Simulation summary

Task: estimate the HSE06-D3(BJ)//r2SCAN+rVV10 with a CCSD(T) cluster correction result for the etch step (*Si)3Si• + SF4(g) → (*Si)3SiF + SF3(g) (the dangling bond taking F from SF4) on H/Si(111) at a coverage of one H on every top-layer Si atom (simulation cell of 1.15 nm²) (remark: this method missed its lab check on barriers; its electronic state is in doubt; semilocal DFT tends to lower or remove radicals' barriers).
Answer: reverse activation energy relative to the adsorbed products 2.28 eV

Task: estimate the HSE06-D3(BJ)//r2SCAN+rVV10 with a ωB97M-V cluster correction result for the etch step (*O)3Sn(OH) + HF(g) + H2O(g) → (*O)3SnF + H2O(g) + H2O(g) (HF replacing OH, with H2O as the proton's relay; Sn in place of the reacting Si atom) on SiO2(101) surface in the α-cristobalite phase with a silanol number of 4.9 OH/nm² (single silanols) (simulation cell of 1.63 nm²) (remark: r2SCAN+rVV10 missed its lab check on barriers; a barrierless path may exist; a higher saddle may lie on the way; the saddle covers only a later part of the step; the saddle covers only part of the step).
Answer: reverse activation energy relative to the adsorbed products 0.11 eV

Task: estimate the r2SCAN+rVV10 result for a Si DB (back bonds: 2 Ge, 1 Si) near the HfO2/SiO2/Si0.75Ge0.25(001) interface (Si0.75Ge0.25 pseudomorphic to Si) (0.6 Å into the Si0.75Ge0.25 from interface 4, the lower (001) face of Si0.75Ge0.25 against SiO2, total charge 0, reaction: Si-H + HF → Si-F + H2) (remark: one path at one site in one model; the products have a lower arrangement; not checked against measurements).
Answer: energy of the transition state relative to the final state 1.88 eV and energy of reaction (final minus initial state) -0.23 eV

Task: estimate the rev-vdW-DF2//r2SCAN+rVV10 result for the etch step (*N)2SiF2 + H2O(g) → (*N)SiF2(OH) + *NH (H2O breaking the Si-N back bond; once the site has reacted with 1 HF; the site also has a dative bond to *NH) on amorphous Si3N4 with 4.3 NH2 and 4.3 NH per nm² (at the Si that starts bonded to F at 1.64, F at 1.68, N at 1.86, N at 1.96 and N at 1.97 Å, whose 1.96 Å bond breaks, 1.16 nm² cell) (remark: r2SCAN+rVV10 missed its lab check on barriers; a barrierless path may exist; a higher saddle may lie on the way; its edge-sharing tetrahedra may be unusually reactive; one patch of a glass that a learned potential made; one site of one small amorphous model; other bonds change too; the saddle covers only a later part of the step; the saddle covers only part of the step; the surface is metastable, as it has a lower form).
Answer: backward activation energy Ea,b 1.62 eV